formula & symmetry & case & method & remark & result \\
\hline
one Cr atom on free-standing monolayer 1H-TaS2 with two S vacancies, one in each face and as close as they can be & - & - & r2SCAN+rVV10 on rev-vdW-DF2 geometries & this method missed its lab check; noisy, as this method makes the sheet falsely magnetic & binding energy at the most stable site, relative to the free atom (positive = bound) 3.18 eV; E_TS − E_free atom for penetration through the sheet -0.71 eV; energy relative to an adatom on the pristine sheet at its deepest site -0.11 eV; relative energy of the pass-through transition state (zero: adatom on pristine sheet) 2.36 eV \\
one Sr atom on free-standing pristine monolayer 1T-HfSe2 & - & - & RPBE on r2SCAN+rVV10 geometries & the same calculation in r2SCAN+rVV10 missed its lab check; may not be converged & binding energy at the most stable site, relative to the free atom (positive = bound) 2.68 eV; E_TS − E_free atom for penetration through the sheet 1.93 eV \\
Cu & Fm-3m & Al-O pair (Al on Cu's site and interstitial O), 108-site supercell & PBEsol on rescaled r2SCAN geometries & not checked against measurements & maximum binding energy among the configurations examined (attraction positive) 0.648 eV \\
Sb adatom on free-standing 1H-TaS₂ monolayer with a Ta monovacancy & - & - & rev-vdW-DF2 & the same calculation in r2SCAN+rVV10 missed its lab check & binding energy at the most stable site, relative to the free atom (positive = bound) 4.53 eV; E_TS − E_free atom for penetration through the sheet -3.30 eV; adsorption energy at the most stable site relative to bulk Sb, negative if more stable than the bulk -1.61 eV; transition-state energy of through-layer migration, bulk antimony as reference -0.38 eV; energy relative to an adatom on the pristine sheet at its deepest site -2.07 eV; relative energy of the pass-through transition state (zero: adatom on pristine sheet) -0.84 eV \\
single Ag atom on free-standing monolayer 1H-MoSe₂ with a V_MoSe3 vacancy complex (one Mo and three neighbouring Se, cut from the upper face) & - & - & rev-vdW-DF2 on r2SCAN+rVV10 geometries & the same calculation in r2SCAN+rVV10 missed its lab check & binding energy at the most stable site, relative to the free atom (positive = bound) 2.35 eV; E_TS − E_free atom for penetration through the sheet -2.12 eV; energy relative to an adatom on the pristine sheet at its deepest site -1.66 eV; relative energy of the pass-through transition state (zero: adatom on pristine sheet) -1.42 eV \\
one V adatom on unsupported graphene with a divacancy whose 4 edge carbons are replaced in alternation by N and O & - & - & rev-vdW-DF2 on r2SCAN+rVV10 geometries & the same calculation in r2SCAN+rVV10 missed its lab check & binding energy at the most stable site, relative to the free atom (positive = bound) 4.77 eV; E_TS − E_free atom for penetration through the sheet -4.65 eV; energy relative to an adatom on the pristine sheet at its deepest site -3.50 eV; relative energy of the pass-through transition state (zero: adatom on pristine sheet) -3.39 eV \\
one Sb adatom on unsupported graphene with a divacancy whose 4 edge carbons are replaced in alternation by N and O & - & - & HSE06+rVV10 on r2SCAN+rVV10 geometries & the same calculation in r2SCAN+rVV10 missed its lab check & binding energy at the most stable site, relative to the free atom (positive = bound) 0.98 eV; E_TS − E_free atom for penetration through the sheet 1.49 eV; energy relative to an adatom on the pristine sheet at its deepest site -0.79 eV; relative energy of the pass-through transition state (zero: adatom on pristine sheet) 1.68 eV \\
single Pt atom on unsupported pristine trigonal-prismatic (1H) monolayer MoS₂ at 4% equibiaxial tensile strain & - & - & RPBE on r2SCAN+rVV10 geometries & the same calculation in r2SCAN+rVV10 missed its lab check & binding energy at the most stable site, relative to the free atom (positive = bound) 2.43 eV; E_TS − E_free atom for penetration through the sheet -0.01 eV \\
single Mo atom on freestanding h-BN monolayer with a 21.8° tilt grain boundary of pentagon-heptagon (5-7) pairs containing N-N bonds & - & - & r2SCAN+rVV10 & this method missed its lab check & binding energy at the most stable site, relative to the free atom (positive = bound) 1.78 eV; adsorption energy at the most stable site relative to bulk Mo, negative if more stable than the bulk 4.22 eV; energy relative to an adatom on the pristine sheet at its deepest site -1.53 eV \\
Ru & P6₃/mmc, hexagonal & C_i–C_i defect pair, 96-site supercell, 4.28 Å apart, sharing no host neighbours, each C beside 6 Ru & PBEsol on rescaled r2SCAN geometries & not checked against measurements; may not be converged with the cell's size; may not be converged with the k-mesh & binding energy of the complex (positive if association is favoured) 0.027 eV \\
one Fe atom on free-standing monolayer 1H-WSe2 with a vacancy of one W and all its six Se neighbours & - & - & r2SCAN+rVV10 & this method missed its lab check; the empty opening is metastable & binding energy at the most stable site, relative to the free atom (positive = bound) 5.38 eV; adsorption energy at the most stable site relative to bulk Fe, negative if more stable than the bulk -0.50 eV; energy relative to an adatom on the pristine sheet at its deepest site -4.10 eV \\
single antimony adatom on suspended monolayer SnS₂ (1T polytype) without defects & - & - & rev-vdW-DF2 on r2SCAN+rVV10 geometries & the same calculation in r2SCAN+rVV10 missed its lab check; may not be converged & binding energy at the most stable site, relative to the free atom (positive = bound) 1.44 eV; E_TS − E_free atom for penetration through the sheet 1.47 eV \\
Al & Fm-3m, cubic & Cu_Al–Ti_Al defect pair, 108-site supercell, 4.85 Å apart, on lattice sites 4.88 Å apart, sharing 2 host neighbours & r2SCAN meta-GGA & this method missed its lab check on indium's pairs in Cu and Ag; may not be converged with the k-mesh & binding energy of the complex (positive if association is favoured) 0.033 eV \\
one Nb atom on free-standing graphene with a four-atom vacancy (one C plus its three nearest neighbours removed) whose 6 rim atoms each carry one H & - & - & HSE06+rVV10 on r2SCAN+rVV10 geometries & the same calculation in r2SCAN+rVV10 missed its lab check; a lower state that displaces an atom of the sheet isn't counted & binding energy at the most stable site, relative to the free atom (positive = bound) 3.08 eV; energy relative to an adatom on the pristine sheet at its deepest site -1.88 eV \\
one Zn atom on free-standing graphene with a single C vacancy whose 3 rim atoms are replaced by N & - & - & rev-vdW-DF2 on r2SCAN+rVV10 geometries & the same calculation in r2SCAN+rVV10 missed its lab check & binding energy at the most stable site, relative to the free atom (positive = bound) 1.57 eV; E_TS − E_free atom for penetration through the sheet -0.26 eV; energy relative to an adatom on the pristine sheet at its deepest site -1.45 eV; relative energy of the pass-through transition state (zero: adatom on pristine sheet) -0.14 eV \\
free-standing monolayer 1H-MoS₂ with one Re_Mo substitutional defect and one adsorbed Ir atom & - & - & r2SCAN+rVV10 & this method missed its lab check & binding energy at the most stable site, relative to the free atom (positive = bound) 4.31 eV; E_TS − E_free atom for penetration through the sheet -0.97 eV; adsorption energy at the most stable site relative to bulk Ir, negative if more stable than the bulk 3.27 eV; transition-state energy of through-layer migration, bulk iridium as reference 6.62 eV; energy relative to an adatom on the pristine sheet at its deepest site -1.11 eV; relative energy of the pass-through transition state (zero: adatom on pristine sheet) 2.23 eV \\